{"formula": "clean (-111) face of HfO2 in the monoclinic phase", "case": "surface Hf atom (bonded to 6 O and H; 0.8 Å below the adsorbate-free surface's top heavy atom; one of 2 alike) beside reacted trisilylamine (split into SiH3 (on O) and H6NSi2 (on Hf)), coverage 0.76 per nm²", "xc": "r²SCAN ΔSCF on r²SCAN+rVV10 geometries", "remark": "its lab check passed, but had no case like this; its calibration, in a metal, may not carry over; other products may be lower; less sure for a transition metal in a compound", "Hf 4f7/2 binding energy (referenced to the vacuum level of the adsorbate-free surface, calibrated to one measured line) [eV]": 21.42}